First-principles data

1. two-layer pseudowollastonite (calcium metasilicate): r2SCAN meta-GGA hole eff. mass (2° from ab-plane normal) 2.7 m0, mh* (2° from a) 6.3 m0, hole effective mass along b 6.5 m0
2. NiMoHf2 [Fm-3m]: r2SCAN meta-GGA ε2 at 0.5 eV excluding the intraband (Drude) term 85, ε2 at 0.75 eV excluding the intraband (Drude) term 74, ε2 at 1 eV excluding the intraband (Drude) term 72, ε2 at 1.25 eV excluding the intraband (Drude) term 48, ε2 at 1.5 eV excluding the intraband (Drude) term 33, ε2 at 2 eV excluding the intraband (Drude) term 18